Simulation summary

Compound; Symmetry; System; Functional; Remark; net magnetic moment μ [μ_B/atom]
NpCl3; P63/m; -; HSE06+SOC; -; 0.9
Co2La; Fd-3m; spins alternating (001) planes; DFT (r2SCAN); doubtful; 0.0
Co7Cu; Fm-3m; on the lattice of Pd7Cu; DFT (r2SCAN); -; 1.8
FeNiTe; P-3m1; -; SOGGA; -; 0.9
Ni2CuPtFe; Pm; Pm order with 43% unlike pairs; DFT (PBEsol); -; 0.8
Zn4NiPt5; P4/mmm; -; DFT (PBEsol); -; 0.1
NbTa2CrN4; R3m; -; DFT (r2SCAN); -; 0.3
VSn2Pt2Te10; P-3m1; -; r²SCAN+D3(BJ); -; 0.1